Relaxed structures from a DFT study of these cases:
- H2 adsorbed on amorphous MoO3 with 4.1 OH per nm² (a model of molybdenum's native oxide), carrying the product of Ru(cymene)(chd) → Ru(cymene)* + chd
- the reaction Ru(cymene)* + H2 → RuH(cymene)* + H* (with that H on an atom that held the fragment) on amorphous MoO3 with 4.1 OH per nm² (a model of molybdenum's native oxide), carrying the product of Ru(cymene)(chd) → Ru(cymene)* + chd
- the reaction Ru(cymene)* + H2 → Ru(H2)* + cymene on amorphous MoO3 with 4.1 OH per nm² (a model of molybdenum's native oxide), carrying the product of Ru(cymene)(chd) → Ru(cymene)* + chd

They can include metastable forms and reference structures, such as a clean host or a free molecule. Learned potentials proposed many of the starting structures, and made any amorphous part.

A slab (C10H22Mo24O75Ru, net moment 2 μB), relaxed in r2SCAN+rVV10 with the first 43 atoms held:
132
Lattice="13 0 0 -6.5 11.2583 0 0 0 30" pbc="T T F"
O -2.151 4.494 6
O -0.95 9.185 7.229
O 8.567 1.091 7.396
Mo -2.117 4.834 7.626
O -1.539 6.527 7.747
O 6.435 5.624 7.984
O 9.152 5.327 8.115
O -0.499 4.087 8.322
O 10.257 3.019 8.43
O 5.813 8.746 8.506
O 2.169 2.164 8.592
O 3.189 4.625 8.637
Mo -1.074 8.255 8.609
O 0.763 7.199 8.722
Mo 8.963 1.84 8.828
O 2.924 8.847 8.979
O 7.749 3.328 9.081
Mo 7.602 5.463 9.164
O -2.623 8.65 9.317
O 4.824 2.537 9.488
Mo 2.947 3.269 9.6
O 0.022 9.267 9.84
O 9.829 0.616 9.915
O -0.38 1.605 9.937
O 7.693 7.056 9.885
Mo 1.635 8.255 9.87
Mo -0.291 3.282 9.985
O -5.095 9.765 10.029
O 7.378 1.193 10.089
Mo 6.277 8.704 10.109
O -2.503 11.09 10.23
Mo 6.331 2.698 10.397
O 1.331 3.843 10.587
O 6.424 4.612 10.554
O -1.199 6.78 10.633
O 5.244 7.024 10.683
O 5.21 9.742 10.908
Mo -3.538 9.984 10.949
O 9.081 5.018 10.977
O -1.529 3.874 11.064
O 2.178 7.141 11.236
O 3.85 4.557 11.278
O 2.118 9.838 11.312
Mo 8.995 0.261 11.621
O 3.053 2.147 11.642
O 9.012 2.446 11.692
Mo 4.961 5.756 11.849
O 5.941 2.423 12.044
O -2.6 8.662 11.978
Mo 9.651 4.028 12.27
Mo -1.496 7.191 12.279
O 7.02 8.279 12.425
O -4.088 10.924 12.354
O 10.287 0.224 12.679
O 7.476 0.45 12.823
H -0.046 4.501 12.873
O 6.361 5.297 12.869
O -2.255 5.75 12.916
O 0.769 1.821 13.025
O 0.178 7.307 12.955
O 4.058 6.774 13.061
Mo 2.137 7.106 13.221
Mo 2.691 1.645 13.251
H 0.59 4.51 13.261
O 11.014 3.004 13.479
O 4.425 0.805 13.745
O 8.58 4.356 13.661
Mo 6.25 1.059 14.017
O 2.265 8.571 14.063
Mo -0.617 2.144 14.213
Mo 6.857 8.347 14.152
O 2.948 3.051 14.25
O 2.124 5.714 14.319
O -1.974 8.004 14.477
O 6.678 2.67 14.601
Mo 6.787 4.674 14.664
O 5.407 9.214 14.682
O -4.709 9.109 14.844
H 2.698 9.788 14.833
O 11.865 0.652 14.938
O 6.95 6.71 14.936
O 1.979 0.651 15.043
O 5.065 4.706 15.011
H -2.358 10.683 15.108
O 6.498 0.05 15.345
O 3.107 10.51 15.393
O -0.047 3.127 15.489
H -1.152 4.492 15.696
Ru 3.222 4.628 15.799
H 8.314 6.778 15.882
O -1.809 5.168 15.962
Mo -2.64 8.258 16.048
O -2.644 10.283 15.951
H 0.673 7.081 16.247
O 7.837 4.537 16.258
O -3.794 6.745 16.311
Mo 4.66 10.417 16.327
Mo -4.627 10.849 16.465
H 2.142 8.044 16.568
O 10.029 2.798 16.673
O 6.645 10.437 16.656
Mo 9.643 4.478 16.801
H 6.309 2.66 16.941
C 1.49 7.259 16.944
H 0.526 4.709 17.063
O -1.412 7.951 17.138
H 10.548 1.449 17.182
C 2.241 6.013 17.229
H 4.182 6.966 17.223
C 1.585 4.757 17.269
O 4.479 9.048 17.294
H 1.814 2.616 17.368
C 2.323 3.566 17.446
C 3.651 6.033 17.363
O -4.025 9.128 17.435
O 10.827 0.516 17.485
H 4.125 1.519 17.463
C 4.365 4.838 17.632
C 3.733 3.581 17.708
H 5.448 4.878 17.654
O 2.109 0.609 17.785
H -4.709 8.561 17.805
H 1.037 7.612 17.875
C 5.997 2.418 17.954
C 4.485 2.332 18.094
H 6.431 1.449 18.205
O 9.682 4.838 18.446
H 6.432 3.155 18.635
C 4.107 2.01 19.549
H 3.029 1.931 19.682
H 4.555 1.059 19.838
H 4.489 2.786 20.217

A slab (C10H22Mo24O75Ru, net moment 2 μB), relaxed in r2SCAN+rVV10 with the first 43 atoms held:
132
Lattice="13 0 0 -6.5 11.2583 0 0 0 30" pbc="T T F"
O -2.151 4.494 6
O -0.95 9.185 7.229
O 8.567 1.091 7.396
Mo -2.117 4.834 7.626
O -1.539 6.527 7.747
O 6.435 5.624 7.984
O 9.152 5.327 8.115
O -0.499 4.087 8.322
O 10.257 3.019 8.43
O 5.813 8.746 8.506
O 2.169 2.164 8.592
O 3.189 4.625 8.637
Mo -1.074 8.255 8.609
O 0.763 7.199 8.722
Mo 8.963 1.84 8.828
O 2.924 8.847 8.979
O 7.749 3.328 9.081
Mo 7.602 5.463 9.164
O -2.623 8.65 9.317
O 4.824 2.537 9.488
Mo 2.947 3.269 9.6
O 0.022 9.267 9.84
O 9.829 0.616 9.915
O -0.38 1.605 9.937
O 7.693 7.056 9.885
Mo 1.635 8.255 9.87
Mo -0.291 3.282 9.985
O -5.095 9.765 10.029
O 7.378 1.193 10.089
Mo 6.277 8.704 10.109
O -2.503 11.09 10.23
Mo 6.331 2.698 10.397
O 1.331 3.843 10.587
O 6.424 4.612 10.554
O -1.199 6.78 10.633
O 5.244 7.024 10.683
O 5.21 9.742 10.908
Mo -3.538 9.984 10.949
O 9.081 5.018 10.977
O -1.529 3.874 11.064
O 2.178 7.141 11.236
O 3.85 4.557 11.278
O 2.118 9.838 11.312
Mo 8.979 0.26 11.616
O 3.053 2.147 11.632
O 8.997 2.458 11.703
Mo 4.963 5.753 11.85
O 5.94 2.427 12.043
O -2.588 8.67 11.984
Mo 9.651 4.025 12.278
Mo -1.488 7.204 12.275
O 6.995 8.275 12.432
O -4.088 10.922 12.352
O 10.273 0.238 12.67
O 7.46 0.445 12.814
H -0.015 4.469 12.859
O 6.366 5.279 12.872
O -2.23 5.747 12.949
O 0.763 1.822 12.998
O 0.162 7.36 12.956
O 4.073 6.772 13.068
Mo 2.67 1.654 13.242
Mo 2.153 7.131 13.213
H 0.56 4.551 13.325
O 11.025 3.06 13.479
O 4.422 0.822 13.747
O 8.606 4.376 13.688
Mo 6.24 1.058 14.018
O 2.273 8.6 14.05
Mo -0.622 2.132 14.205
O 2.922 3.062 14.239
Mo 6.813 8.346 14.158
O 2.103 5.712 14.283
O -2.021 7.993 14.501
O 6.684 2.669 14.602
Mo 6.756 4.669 14.674
H -1.861 5.28 14.721
O 5.362 9.207 14.683
H 2.661 9.808 14.823
O 11.831 0.618 14.87
O 6.895 6.707 14.945
O -4.758 9.108 14.859
O 1.968 0.648 15.016
O 5.038 4.689 15.004
H -2.379 10.681 15.118
O 6.489 0.042 15.339
O 3.058 10.538 15.384
O 0.011 3.002 15.504
O -1.844 5.191 15.693
Ru 3.174 4.65 15.768
H 8.23 6.807 15.917
O -2.676 10.286 15.96
H 0.597 7.104 16.146
Mo -2.7 8.266 16.066
O 7.817 4.548 16.258
O -3.869 6.772 16.326
Mo 4.615 10.464 16.31
O 9.959 2.751 16.368
H 2.05 8.078 16.51
Mo -4.663 10.872 16.456
Mo 9.678 4.449 16.582
O 6.605 10.481 16.64
H 0.456 4.714 16.921
C 1.396 7.285 16.864
H 10.485 1.501 17.037
H 6.24 2.716 16.964
C 1.503 4.782 17.185
C 2.148 6.044 17.164
H 4.079 7.02 17.192
O -1.489 7.934 17.169
H 1.758 2.646 17.324
C 3.555 6.082 17.326
O 4.445 9.111 17.306
O 10.787 0.599 17.423
C 2.253 3.602 17.407
O -4.077 9.159 17.448
H 4.063 1.574 17.49
C 4.278 4.896 17.619
C 3.655 3.635 17.703
H 5.359 4.949 17.662
O 2.078 0.645 17.764
H 0.917 7.627 17.786
H -4.771 8.602 17.814
C 5.925 2.491 17.981
C 4.412 2.398 18.114
O 9.946 4.726 18.216
H 6.364 1.53 18.251
H 6.353 3.243 18.649
C 4.024 2.089 19.568
H 2.945 2 19.69
H 4.479 1.146 19.875
H 4.39 2.877 20.231

A slab (C10H20Mo24O75Ru, net moment 2 μB), relaxed in r2SCAN+rVV10 with the first 43 atoms held:
130
Lattice="13 0 0 -6.5 11.2583 0 0 0 30" pbc="T T F"
O -2.151 4.494 6
O -0.95 9.185 7.229
O 8.567 1.091 7.396
Mo -2.117 4.834 7.626
O -1.539 6.527 7.747
O 6.435 5.624 7.984
O 9.152 5.327 8.115
O -0.499 4.087 8.322
O 10.257 3.019 8.43
O 5.813 8.746 8.506
O 2.169 2.164 8.592
O 3.189 4.625 8.637
Mo -1.074 8.255 8.609
O 0.763 7.199 8.722
Mo 8.963 1.84 8.828
O 2.924 8.847 8.979
O 7.749 3.328 9.081
Mo 7.602 5.463 9.164
O -2.623 8.65 9.317
O 4.824 2.537 9.488
Mo 2.947 3.269 9.6
O 0.022 9.267 9.84
O 9.829 0.616 9.915
O -0.38 1.605 9.937
O 7.693 7.056 9.885
Mo 1.635 8.255 9.87
Mo -0.291 3.282 9.985
O -5.095 9.765 10.029
O 7.378 1.193 10.089
Mo 6.277 8.704 10.109
O -2.503 11.09 10.23
Mo 6.331 2.698 10.397
O 1.331 3.843 10.587
O 6.424 4.612 10.554
O -1.199 6.78 10.633
O 5.244 7.024 10.683
O 5.21 9.742 10.908
Mo -3.538 9.984 10.949
O 9.081 5.018 10.977
O -1.529 3.874 11.064
O 2.178 7.141 11.236
O 3.85 4.557 11.278
O 2.118 9.838 11.312
Mo 9.009 0.252 11.616
O 3.092 2.162 11.692
O 9.055 2.464 11.692
Mo 4.929 5.764 11.869
O 5.975 2.429 12.049
O -2.693 8.608 11.977
Mo 9.695 4.032 12.259
Mo -1.508 7.218 12.263
O 7.094 8.227 12.369
O -4.071 10.938 12.355
O 10.322 0.229 12.646
O 7.522 0.456 12.822
O 0.153 7.66 12.786
O 6.275 5.258 12.911
O -2.132 5.718 12.93
O 0.798 1.924 13.057
O 3.934 6.665 13.119
Mo 2.022 7.074 13.205
Mo 2.742 1.629 13.294
O 11.058 3.021 13.474
O 8.626 4.391 13.638
O 4.505 0.832 13.791
O 1.561 5.643 13.987
Mo 6.318 1.044 14.056
Mo 6.946 8.31 14.098
Mo -0.591 2.14 14.225
O 3.03 3.023 14.377
O 2.175 8.329 14.358
O -1.93 7.966 14.46
O 6.771 2.645 14.635
O 5.475 9.157 14.566
Mo 6.894 4.663 14.704
O -4.641 9.108 14.783
O 11.908 0.606 14.909
O 7.056 6.684 14.922
H 2.662 9.662 14.852
O 2.006 0.622 15.064
H -2.288 10.647 15.13
O 5.204 4.622 15.168
O 3.144 10.468 15.217
O 6.571 0.011 15.366
O -0.024 3.105 15.514
H -1.03 4.466 15.773
H 8.429 6.735 15.903
Ru 3.501 4.217 15.987
O -1.695 5.136 16.043
O -2.593 10.233 15.958
Mo -2.536 8.215 16.057
Mo 4.662 10.344 16.204
O 7.963 4.498 16.283
O -3.677 6.69 16.322
H 0.787 6.709 16.332
Mo -4.61 10.754 16.438
O 6.664 10.34 16.607
O 10.141 2.753 16.725
H 2.216 7.721 16.67
Mo 9.756 4.433 16.856
C 1.595 6.908 17.034
H 6.449 2.5 17.065
O -1.267 7.938 17.105
O 4.449 8.924 17.085
H 10.582 1.338 17.175
H 0.708 4.344 17.152
C 2.386 5.686 17.314
O 10.815 0.382 17.43
C 1.758 4.421 17.388
H 4.302 6.681 17.38
O -3.979 9.019 17.387
C 3.786 5.741 17.534
H 4.31 1.252 17.62
H 1.992 2.301 17.635
C 2.491 3.257 17.662
H -4.643 8.42 17.741
O 2.148 0.42 17.824
C 3.9 3.299 17.915
C 4.515 4.579 17.861
H 5.595 4.643 17.919
H 1.127 7.23 17.969
C 6.184 2.177 18.072
H 6.646 1.202 18.234
C 4.677 2.055 18.263
O 9.767 4.793 18.503
H 6.631 2.874 18.785
C 4.342 1.682 19.715
H 3.271 1.542 19.857
H 4.845 0.749 19.975
H 4.69 2.46 20.398

A slab (C10H22Mo24O75Ru, net moment 2 μB), relaxed in r2SCAN+rVV10 with the first 43 atoms held:
132
Lattice="13 0 0 -6.5 11.2583 0 0 0 30" pbc="T T F"
O -2.151 4.494 6
O -0.95 9.185 7.229
O 8.567 1.091 7.396
Mo -2.117 4.834 7.626
O -1.539 6.527 7.747
O 6.435 5.624 7.984
O 9.152 5.327 8.115
O -0.499 4.087 8.322
O 10.257 3.019 8.43
O 5.813 8.746 8.506
O 2.169 2.164 8.592
O 3.189 4.625 8.637
Mo -1.074 8.255 8.609
O 0.763 7.199 8.722
Mo 8.963 1.84 8.828
O 2.924 8.847 8.979
O 7.749 3.328 9.081
Mo 7.602 5.463 9.164
O -2.623 8.65 9.317
O 4.824 2.537 9.488
Mo 2.947 3.269 9.6
O 0.022 9.267 9.84
O 9.829 0.616 9.915
O -0.38 1.605 9.937
O 7.693 7.056 9.885
Mo 1.635 8.255 9.87
Mo -0.291 3.282 9.985
O -5.095 9.765 10.029
O 7.378 1.193 10.089
Mo 6.277 8.704 10.109
O -2.503 11.09 10.23
Mo 6.331 2.698 10.397
O 1.331 3.843 10.587
O 6.424 4.612 10.554
O -1.199 6.78 10.633
O 5.244 7.024 10.683
O 5.21 9.742 10.908
Mo -3.538 9.984 10.949
O 9.081 5.018 10.977
O -1.529 3.874 11.064
O 2.178 7.141 11.236
O 3.85 4.557 11.278
O 2.118 9.838 11.312
O 3.051 1.993 11.379
Mo 9.028 0.248 11.637
O 9.07 2.449 11.705
Mo 4.95 5.744 11.849
O -2.581 8.668 11.991
O 5.984 2.446 12.055
Mo 9.614 4.037 12.305
Mo -1.492 7.204 12.274
O -4.133 10.907 12.34
O 7.085 8.325 12.411
O 10.338 0.188 12.672
O 7.592 0.556 12.88
O -2.288 5.806 12.914
Mo 2.816 1.58 13.034
O 6.179 5.185 13.027
O 4.021 6.764 13.033
O 0.214 7.264 12.964
O 0.905 2.229 13.05
Mo 2.123 7.163 13.267
O 11.096 3.197 13.487
O 4.58 0.743 13.6
O 8.533 4.376 13.642
O 3.432 3.18 13.814
Mo 6.304 1.19 14.027
O 2.343 8.676 13.982
H 2.799 3.87 14.074
Mo 6.984 8.458 14.143
Mo -0.472 2.433 14.216
O -1.899 8.009 14.47
O 2.189 5.958 14.553
O 6.466 2.835 14.692
O 5.629 9.44 14.697
O -4.54 9.149 14.811
O 2.204 0.8 14.857
O 12.066 0.883 14.905
Mo 6.576 4.807 14.885
O 6.962 6.821 14.931
H 2.994 9.901 14.862
H -2.193 10.698 14.924
O 6.572 0.193 15.36
O 0.055 3.456 15.488
O 4.989 5.026 15.531
O 3.34 10.579 15.488
H -1.108 4.707 15.767
O -2.46 10.358 15.803
H 2.826 3.836 15.881
H 8.303 6.911 15.925
O -1.822 5.349 15.972
Mo -2.601 8.344 16.012
O 7.837 4.645 16.309
H 0.926 8.138 16.267
Mo 4.955 10.724 16.332
Ru 3.152 5.296 16.379
O -3.815 6.893 16.37
Mo -4.313 11.15 16.391
O 10.071 2.953 16.617
O -6.053 10.882 16.635
Mo 9.649 4.623 16.809
H 2.264 9.054 16.991
H 10.641 1.722 17.125
H 4.86 2.59 17.057
O -1.416 8.015 17.144
C 1.522 8.28 17.169
H 0.387 5.78 17.269
O -3.876 9.406 17.398
O 5.021 9.413 17.393
O 11.011 0.81 17.451
O 2.595 1.027 17.556
C 1.414 5.779 17.616
C 2.16 7.007 17.603
H -4.621 8.932 17.782
H 0.83 8.626 17.939
H 6.015 3.533 18.013
C 3.501 6.977 17.989
H 4.09 7.879 17.963
C 5.208 2.797 18.07
H 1.421 3.665 18.073
C 2.003 4.579 18.073
C 4.121 5.732 18.263
C 3.39 4.523 18.41
H 5.197 5.702 18.404
H 5.629 1.878 18.481
O 9.714 4.929 18.463
C 4.058 3.284 18.949
H 3.302 2.501 18.977
C 4.529 3.549 20.384
H 5.325 4.297 20.409
H 4.923 2.63 20.819
H 3.711 3.901 21.016

A slab (C10H22Mo24O75Ru, net moment 2 μB), relaxed in r2SCAN+rVV10 with the first 43 atoms held:
132
Lattice="13 0 0 -6.5 11.2583 0 0 0 30" pbc="T T F"
O -2.151 4.494 6
O -0.95 9.185 7.229
O 8.567 1.091 7.396
Mo -2.117 4.834 7.626
O -1.539 6.527 7.747
O 6.435 5.624 7.984
O 9.152 5.327 8.115
O -0.499 4.087 8.322
O 10.257 3.019 8.43
O 5.813 8.746 8.506
O 2.169 2.164 8.592
O 3.189 4.625 8.637
Mo -1.074 8.255 8.609
O 0.763 7.199 8.722
Mo 8.963 1.84 8.828
O 2.924 8.847 8.979
O 7.749 3.328 9.081
Mo 7.602 5.463 9.164
O -2.623 8.65 9.317
O 4.824 2.537 9.488
Mo 2.947 3.269 9.6
O 0.022 9.267 9.84
O 9.829 0.616 9.915
O -0.38 1.605 9.937
O 7.693 7.056 9.885
Mo 1.635 8.255 9.87
Mo -0.291 3.282 9.985
O -5.095 9.765 10.029
O 7.378 1.193 10.089
Mo 6.277 8.704 10.109
O -2.503 11.09 10.23
Mo 6.331 2.698 10.397
O 1.331 3.843 10.587
O 6.424 4.612 10.554
O -1.199 6.78 10.633
O 5.244 7.024 10.683
O 5.21 9.742 10.908
Mo -3.538 9.984 10.949
O 9.081 5.018 10.977
O -1.529 3.874 11.064
O 2.178 7.141 11.236
O 3.85 4.557 11.278
O 2.118 9.838 11.312
O 3.076 2.044 11.456
Mo 9.027 0.254 11.64
O 9.112 2.442 11.729
Mo 4.955 5.738 11.858
O 5.96 2.425 12.046
O -2.645 8.662 11.977
Mo 9.693 4.043 12.284
Mo -1.487 7.23 12.266
O 6.944 8.222 12.449
O -4.139 10.904 12.357
O 10.344 0.186 12.661
O 7.568 0.554 12.881
O 0.755 1.804 12.908
O -2.124 5.735 12.946
O 0.144 7.575 12.891
O 6.212 5.102 13.031
Mo 2.732 1.553 13.081
O 4.023 6.691 13.08
Mo 2.114 7.182 13.204
O -1.731 3.205 13.492
O 4.487 0.77 13.611
O 8.752 4.37 13.711
Mo 6.249 1.157 14.005
O 2.93 3.075 13.953
O 1.776 5.682 14.122
Mo -0.349 2.399 14.224
Mo 6.73 8.409 14.165
O 2.335 8.556 14.18
O -2.082 7.913 14.452
O 5.442 9.531 14.583
O 6.36 2.812 14.653
H -1.985 5.229 14.751
H 2.793 9.918 14.817
Mo 6.189 4.782 14.921
O -4.775 9.043 14.853
O 2.06 0.692 14.959
O 6.506 6.808 15.02
H -2.336 10.56 15.009
O 12.011 1.051 15.133
O 0.633 3.463 15.222
O 6.504 0.147 15.328
O 3.179 10.714 15.279
Ru 2.542 4.326 15.383
O 4.51 4.754 15.352
O -2.027 5.05 15.709
H 8.056 6.831 15.949
O -2.64 10.203 15.861
Mo -2.776 8.187 16.009
O 8.986 6.729 16.239
H 0.632 6.824 16.24
H 4.238 2.046 16.263
O 9.549 2.694 16.265
O 7.498 4.633 16.261
Mo 4.693 10.688 16.287
H 1.992 7.949 16.444
Mo -4.55 10.942 16.427
H 4.673 1.499 16.516
Mo 9.383 4.404 16.483
O 6.699 10.68 16.674
C 1.446 7.125 16.899
H 10.261 1.568 17.031
O -1.579 7.8 17.106
C 2.348 5.982 17.237
O 4.556 9.296 17.218
O 10.69 0.735 17.446
H 0.755 4.526 17.37
O -4.073 9.174 17.398
C 1.823 4.693 17.466
H 4.078 7.23 17.535
O 2.368 0.69 17.703
H 6.34 2.684 17.651
C 3.682 6.23 17.659
H 0.987 7.499 17.818
H -4.801 8.684 17.794
C 2.645 3.684 18.022
O 9.648 4.628 18.124
H 2.221 2.707 18.211
C 4.452 5.253 18.242
C 3.952 3.945 18.423
H 5.458 5.491 18.569
C 6.219 2.826 18.725
H 4.282 1.922 18.9
H 6.757 3.735 19.006
C 4.748 2.883 19.136
H 6.709 1.992 19.23
C 4.623 3.105 20.651
H 5.058 4.065 20.937
H 3.579 3.097 20.969
H 5.155 2.318 21.189

A slab (C10H22Mo24O75Ru, net moment 2 μB), relaxed in r2SCAN+rVV10 with the first 43 atoms held:
132
Lattice="13 0 0 -6.5 11.2583 0 0 0 30" pbc="T T F"
O -2.151 4.494 6
O -0.95 9.185 7.229
O 8.567 1.091 7.396
Mo -2.117 4.834 7.626
O -1.539 6.527 7.747
O 6.435 5.624 7.984
O 9.152 5.327 8.115
O -0.499 4.087 8.322
O 10.257 3.019 8.43
O 5.813 8.746 8.506
O 2.169 2.164 8.592
O 3.189 4.625 8.637
Mo -1.074 8.255 8.609
O 0.763 7.199 8.722
Mo 8.963 1.84 8.828
O 2.924 8.847 8.979
O 7.749 3.328 9.081
Mo 7.602 5.463 9.164
O -2.623 8.65 9.317
O 4.824 2.537 9.488
Mo 2.947 3.269 9.6
O 0.022 9.267 9.84
O 9.829 0.616 9.915
O -0.38 1.605 9.937
O 7.693 7.056 9.885
Mo 1.635 8.255 9.87
Mo -0.291 3.282 9.985
O -5.095 9.765 10.029
O 7.378 1.193 10.089
Mo 6.277 8.704 10.109
O -2.503 11.09 10.23
Mo 6.331 2.698 10.397
O 1.331 3.843 10.587
O 6.424 4.612 10.554
O -1.199 6.78 10.633
O 5.244 7.024 10.683
O 5.21 9.742 10.908
Mo -3.538 9.984 10.949
O 9.081 5.018 10.977
O -1.529 3.874 11.064
O 2.178 7.141 11.236
O 3.85 4.557 11.278
O 2.118 9.838 11.312
O 3.042 2.07 11.473
Mo 9.012 0.253 11.628
O 9.05 2.448 11.704
Mo 4.954 5.748 11.85
O 5.95 2.432 12.046
O -2.578 8.663 11.988
Mo 9.633 4.036 12.289
Mo -1.491 7.195 12.277
O -4.12 10.895 12.34
O 7.01 8.301 12.46
O 10.3 0.205 12.694
O 7.52 0.501 12.825
O -2.277 5.782 12.917
O 0.801 1.974 12.98
O 6.239 5.205 12.968
O 4.044 6.781 13.04
O 0.201 7.246 12.97
Mo 2.745 1.674 13.134
Mo 2.134 7.134 13.241
O 11.078 3.128 13.482
O 4.468 0.751 13.611
O 8.553 4.377 13.644
Mo 6.254 1.102 13.994
O 3.151 3.1 13.954
O 2.319 8.648 13.966
Mo -0.535 2.292 14.207
Mo 6.9 8.401 14.191
O 2.204 5.875 14.486
O -1.933 8.025 14.49
O 6.603 2.721 14.624
Mo 6.722 4.705 14.781
O 5.509 9.337 14.774
H 2.888 9.855 14.841
O 2.066 0.751 14.919
O -4.633 9.123 14.858
O 11.938 0.809 14.966
O 6.937 6.76 14.956
H -2.322 10.717 14.97
O 6.517 0.07 15.302
O 0.086 3.336 15.412
O 5.047 4.825 15.353
O 3.215 10.488 15.528
H -1.104 4.681 15.659
O -2.575 10.364 15.847
H 4.296 2.24 15.95
O -1.778 5.33 15.943
H 8.298 6.849 15.924
Mo -2.652 8.342 16.026
Ru 3.259 5.151 16.161
H 0.665 7.57 16.19
H 4.642 1.693 16.316
O 7.902 4.572 16.285
O -3.815 6.848 16.362
Mo 4.818 10.589 16.392
Mo -4.469 11.065 16.428
O 10.157 2.925 16.62
H 2.113 8.541 16.565
O 6.802 10.711 16.662
Mo 9.704 4.587 16.799
C 1.417 7.795 16.944
H 10.636 1.644 17.146
H 0.464 5.217 17.127
O -1.472 8.05 17.172
C 2.127 6.572 17.393
O -3.956 9.346 17.435
O 10.919 0.713 17.487
C 1.492 5.309 17.453
H 4.051 7.559 17.502
O 4.797 9.307 17.491
O 2.347 0.922 17.648
H 6.141 3.185 17.561
H 1.759 3.175 17.73
C 3.524 6.628 17.654
C 2.231 4.148 17.792
H 0.889 8.231 17.795
H -4.678 8.843 17.826
C 4.238 5.476 18.064
C 3.605 4.222 18.185
H 5.313 5.541 18.183
H 3.935 2.143 18.265
O 9.76 4.91 18.452
C 5.839 3.065 18.601
C 4.324 3.031 18.756
H 6.259 2.125 18.962
H 6.298 3.866 19.185
C 3.919 2.941 20.236
H 2.839 2.84 20.349
H 4.391 2.067 20.689
H 4.244 3.828 20.785

A slab (C10H20Mo24O75Ru, net moment 2 μB), relaxed in r2SCAN+rVV10 with the first 43 atoms held:
130
Lattice="13 0 0 -6.5 11.2583 0 0 0 30" pbc="T T F"
O -2.151 4.494 6
O -0.95 9.185 7.229
O 8.567 1.091 7.396
Mo -2.117 4.834 7.626
O -1.539 6.527 7.747
O 6.435 5.624 7.984
O 9.152 5.327 8.115
O -0.499 4.087 8.322
O 10.257 3.019 8.43
O 5.813 8.746 8.506
O 2.169 2.164 8.592
O 3.189 4.625 8.637
Mo -1.074 8.255 8.609
O 0.763 7.199 8.722
Mo 8.963 1.84 8.828
O 2.924 8.847 8.979
O 7.749 3.328 9.081
Mo 7.602 5.463 9.164
O -2.623 8.65 9.317
O 4.824 2.537 9.488
Mo 2.947 3.269 9.6
O 0.022 9.267 9.84
O 9.829 0.616 9.915
O -0.38 1.605 9.937
O 7.693 7.056 9.885
Mo 1.635 8.255 9.87
Mo -0.291 3.282 9.985
O -5.095 9.765 10.029
O 7.378 1.193 10.089
Mo 6.277 8.704 10.109
O -2.503 11.09 10.23
Mo 6.331 2.698 10.397
O 1.331 3.843 10.587
O 6.424 4.612 10.554
O -1.199 6.78 10.633
O 5.244 7.024 10.683
O 5.21 9.742 10.908
Mo -3.538 9.984 10.949
O 9.081 5.018 10.977
O -1.529 3.874 11.064
O 2.178 7.141 11.236
O 3.85 4.557 11.278
O 2.118 9.838 11.312
Mo 8.986 0.255 11.613
O 3.052 2.122 11.564
O 9.027 2.475 11.733
Mo 4.977 5.729 11.837
O -2.625 8.649 12.013
O 5.987 2.462 12.054
Mo 9.678 4.036 12.27
Mo -1.484 7.241 12.258
O -4.082 10.928 12.344
O 7.068 8.22 12.381
O 10.319 0.26 12.618
O 7.485 0.426 12.795
O 0.657 1.997 12.872
O 6.337 5.259 12.9
O 0.178 7.54 12.872
O -2.164 5.784 12.973
O 3.979 6.645 13.094
Mo 2.662 1.659 13.212
Mo 2.089 7.018 13.198
O 11.079 3.183 13.498
O 8.673 4.452 13.671
O 4.52 0.966 13.757
Mo 6.314 1.088 14.041
O 1.733 5.563 14.097
Mo 6.834 8.338 14.098
Mo -0.53 2.302 14.174
O 2.29 8.335 14.244
O 2.794 3.022 14.338
O 5.388 9.258 14.476
O 6.933 2.645 14.617
O -1.981 8.083 14.609
Mo 6.797 4.672 14.716
H -1.87 5.399 14.742
H 2.651 9.858 14.686
O 1.815 0.611 14.849
O -4.742 9.086 14.833
O 6.846 6.711 14.941
O 11.893 0.846 14.962
O 3.087 10.671 15.036
O 5.182 4.46 15.083
H -2.448 10.84 15.15
O 6.509 0.024 15.339
O 0.317 3.335 15.301
O -1.834 5.319 15.716
Ru 2.051 4.356 15.839
H 8.194 6.863 15.968
O -2.796 10.441 15.971
H 0.088 7.157 16.105
Mo -2.799 8.411 16.098
Mo 4.54 10.494 16.141
O 7.883 4.588 16.299
O 10.079 2.851 16.443
O -3.91 6.875 16.376
H 3.561 6.857 16.398
H 1.566 8.105 16.377
Mo -4.819 10.953 16.369
Mo 9.731 4.536 16.637
O 6.473 10.39 16.551
C 0.912 7.347 16.793
C 3.053 6.023 16.868
H 10.434 1.469 17.034
H 5.774 2.885 16.977
O 4.19 9.071 16.966
H 4.833 4.871 17.076
C 1.654 6.105 17.106
C 3.771 4.883 17.23
O -1.693 8.159 17.324
O 10.62 0.521 17.356
O -4.22 9.324 17.454
O 1.755 0.858 17.58
H 3.698 1.682 17.574
C 1.009 4.951 17.605
C 3.146 3.721 17.75
H -0.073 4.947 17.667
H 0.475 7.732 17.713
H -4.925 8.775 17.811
C 1.739 3.763 17.901
C 5.489 2.733 18.017
C 3.987 2.536 18.185
H 1.204 2.873 18.199
O 10.02 4.848 18.265
H 6.003 1.835 18.361
H 5.865 3.574 18.607
C 3.655 2.201 19.644
H 2.6 1.971 19.781
H 4.232 1.329 19.957
H 3.92 3.035 20.299
